Simulation summary

crystal & space group & system & functional & remark & result \\
\hline
monoclinic LaSrN$_4$ & C2 & - & r²SCAN+SOC & - & density of states within about 0.2 eV of the Fermi energy 0.502 states/eV per atom \\
orthorhombic AlAuZnCa & Cmc2$_1$ & - & HSE06 hybrid DFT & - & density of states within about 0.2 eV of the Fermi energy 0.403 states/eV per atom \\
rhombohedral MoCr$_3$Nb$_2$ & R$\bar{3}$m & biaxially strained by -0.5% in the (0001) plane & r²SCAN+SOC & - & density of states within about 0.2 eV of the Fermi energy 1.037 states/eV per atom; strain-induced change in total energy 0.595 meV atom⁻¹; direction-averaged in-plane stress σ$_{ip}$ (positive for tension) -1.493 GPa \\
tetragonal AlPt$_6$Mg & P4/mmm & - & DFT-LDA & - & density of states within about 0.2 eV of the Fermi energy 0.675 states/eV per atom \\
orthorhombic GaTa & Cmcm & - & r2SCAN meta-GGA & - & density of states within about 0.2 eV of the Fermi energy 0.213 states/eV per atom; ⟨v$_F$⟩ 5.210 10⁵ m/s \\
Ta2W2Nb & C2/m & - & r2SCAN meta-GGA & - & density of states within about 0.2 eV of the Fermi energy 0.873 states/eV per atom \\
trigonal AlGa$_2$N$_2$P & P3m1 & biaxially strained by -2% in the (11$\bar{2}$0) plane & HSE06 hybrid DFT & - & density of states within about 0.2 eV of the Fermi energy 0.029 states/eV per atom \\
trigonal TaVCSe$_2$ & P3m1 & - & HSE06+D3(BJ) & - & density of states within about 0.2 eV of the Fermi energy 0.152 states/eV per atom \\
tetragonal Ni$_3$Ru & I4/mmm & - & HSE06 hybrid DFT & doubtful: the cells may be in different spin or electronic states, so their differences needn't come from the stated change & density of states within about 0.2 eV of the Fermi energy 0.587 states/eV per atom \\
orthorhombic CoLaSi$_2$ & Cmcm & - & DFT (PBEsol) & - & density of states within about 0.2 eV of the Fermi energy 0.589 states/eV per atom; DOS spin polarization near E$_F$ 21.62 %; maximum local spin moment 0.416 μB \\
monoclinic RhMo & P2/m & - & r2SCAN meta-GGA & - & density of states within about 0.2 eV of the Fermi energy 0.720 states/eV per atom \\
cubic AlCoIrZr & F$\bar{4}$3m & - & optB86b-vdW+SOC & - & density of states within about 0.2 eV of the Fermi energy 0.382 states/eV per atom; maximum local spin moment 0.943 μB; magnitude of the largest atomic orbital magnetic moment 0.016 μB \\
cubic Au$_3$Al & Pm$\bar{3}$m & - & LDA+SOC & - & density of states within about 0.2 eV of the Fermi energy 0.335 states/eV per atom; ⟨v$_F$⟩ 10.33 10⁵ m/s \\
cubic NiIrZrLi & F$\bar{4}$3m & - & rSCAN & - & density of states within about 0.2 eV of the Fermi energy 0.331 states/eV per atom; ⟨v$_F$⟩ 3.413 10⁵ m/s \\
tetragonal CuAgZr$_4$ & P4/mmm & - & OFR2 & - & density of states within about 0.2 eV of the Fermi energy 0.640 states/eV per atom \\
Hf2TiC3 & I4/mmm & on the lattice of Hf2ZrC3 & r2SCAN meta-GGA & - & density of states within about 0.2 eV of the Fermi energy 0.128 states/eV per atom; ħω_p (directional average) 3.396 eV; bare in-plane plasma frequency ω$_p$,ab 3.340 eV; Drude plasma frequency for light polarized along c 3.504 eV; direction-averaged resistivity scaling figure of merit (ρ$_{0λ}$) 28.15 10⁻¹⁶ Ω m²; in-plane ρλ product 29.25 10⁻¹⁶ Ω m² \\
cubic Ni$_5$Ta & F$\bar{4}$3m & -1.2% [111] uniaxial strain & HSEsol & - & density of states within about 0.2 eV of the Fermi energy 0.427 states/eV per atom; strain-induced change in total energy 1.240 meV atom⁻¹; σ (uniaxial, tension positive) -3.429 GPa \\
cubic RuScCa$_2$O$_6$ & Fm$\bar{3}$m & - & DFT (PBEsol) & not the ground state & density of states within about 0.2 eV of the Fermi energy 0.349 states/eV per atom; DOS spin polarization near E$_F$ 18.85 %; maximum local spin moment 1.178 μB \\
Ni2CuGa & P4/mmm & - & r²SCAN+SOC & - & density of states within about 0.2 eV of the Fermi energy 0.312 states/eV per atom \\
tetragonal Ti$_2$NiTa & P4/mmm & - & HISS & - & density of states within about 0.2 eV of the Fermi energy 0.465 states/eV per atom; ⟨v$_F$⟩ 3.614 10⁵ m/s; Voigt–Reuss–Hill shear modulus 77.50 GPa; E$_{VRH}$ 203.0 GPa; elastic tensor component C$_{11}$ 318.0 GPa; elastic tensor component C$_{12}$ 71.52 GPa \\
RbAgSeTe2 & C2/c & - & DFT (PBEsol) & - & density of states within about 0.2 eV of the Fermi energy 0.242 states/eV per atom; Voigt–Reuss–Hill shear modulus 7.43 GPa; E$_{VRH}$ 20.49 GPa; polycrystalline Poisson's ratio ν (Hill average) 0.378; polycrystalline longitudinal elastic wave velocity v$_l$ 2.617 km s⁻¹; S-wave velocity of the polycrystalline material 1.158 km s⁻¹ \\
ReRh2 & Cmcm & at 5 GPa & DFT (PBEsol) & - & density of states within about 0.2 eV of the Fermi energy 0.617 states/eV per atom \\
tetragonal Zr$_2$ScAl & P4mm & - & r2SCAN meta-GGA & - & density of states within about 0.2 eV of the Fermi energy 0.875 states/eV per atom; ⟨v$_F$⟩ 2.902 10⁵ m/s; ħω_p (directional average) 3.661 eV; bare in-plane plasma frequency ω$_p$,ab 4.101 eV; Drude plasma frequency for light polarized along c 2.565 eV; direction-averaged resistivity scaling figure of merit (ρ$_{0λ}$) 13.51 10⁻¹⁶ Ω m² \\
tetragonal Sn$_2$Sr & I4$_1$/amd & - & WC & - & density of states within about 0.2 eV of the Fermi energy 0.472 states/eV per atom \\
tetragonal ZnAuMg$_6$ & I4/mmm & - & mBEEF & - & density of states within about 0.2 eV of the Fermi energy 0.360 states/eV per atom \\
cubic SnPd$_2$Li & Fm$\bar{3}$m & with the lattice vectors of ZrPd$_2$Sn & HSE06 hybrid DFT & - & density of states within about 0.2 eV of the Fermi energy 0.358 states/eV per atom; ⟨v$_F$⟩ 10.02 10⁵ m/s \\
cubic CuMoNbTi & F$\bar{4}$3m & biaxially strained by +1% in the (001) plane & HSEsol & - & density of states within about 0.2 eV of the Fermi energy 0.745 states/eV per atom; ⟨v$_F$⟩ 4.171 10⁵ m/s; strain-induced change in total energy 1.733 meV atom⁻¹; direction-averaged in-plane stress σ$_{ip}$ (positive for tension) 2.007 GPa \\
α-Ca & - & +3% [111] uniaxial strain & r2SCAN meta-GGA & - & density of states within about 0.2 eV of the Fermi energy 1.159 states/eV per atom; ⟨v$_F$⟩ 4.616 10⁵ m/s; ħω_p (directional average) 4.696 eV; bare in-plane plasma frequency ω$_p$,ab 4.773 eV; Drude plasma frequency for light polarized along c 4.539 eV; direction-averaged resistivity scaling figure of merit (ρ$_{0λ}$) 12.81 10⁻¹⁶ Ω m² \\
monoclinic In$_3$AuBa$_2$ & Cm & - & r2SCAN meta-GGA & - & density of states within about 0.2 eV of the Fermi energy 0.634 states/eV per atom \\
cubic AlLu & Pm$\bar{3}$m & +0.8% [001] uniaxial strain & optB86b-vdW & - & density of states within about 0.2 eV of the Fermi energy 0.412 states/eV per atom; ⟨v$_F$⟩ 6.368 10⁵ m/s; strain-induced change in total energy 0.065 meV atom⁻¹; σ (uniaxial, tension positive) 0.231 GPa \\
trigonal Pt$_2$HfSe$_5$Te & P3m1 & - & rVV10 & - & density of states within about 0.2 eV of the Fermi energy 0.189 states/eV per atom; Voigt–Reuss–Hill shear modulus 24.31 GPa; E$_{VRH}$ 61.10 GPa; elastic tensor component C$_{11}$ 126.5 GPa; elastic tensor component C$_{12}$ 37.69 GPa; elastic tensor component C$_{13}$ 23.83 GPa \\
TaB & Cmcm & +0.8% biaxial strain in the (001) plane & r2SCAN meta-GGA & - & density of states within about 0.2 eV of the Fermi energy 0.209 states/eV per atom; ⟨v$_F$⟩ 6.660 10⁵ m/s; strain-induced change in total energy 2.749 meV atom⁻¹; direction-averaged in-plane stress σ$_{ip}$ (positive for tension) 4.759 GPa \\